Simulation summary

Formula  Symmetry  Functional  Remark  ΔH_mix relative to HgZn₃Te₄ (Pmm2) and HgCd₃Te₄ (Pmm2) [meV atom⁻¹]
monoclinic ordered Hg₀.₂₅Zn₀.₅Cd₀.₂₅Te  Pm  HSE12  doubtful: it includes the strain energy of another functional's geometry  4.166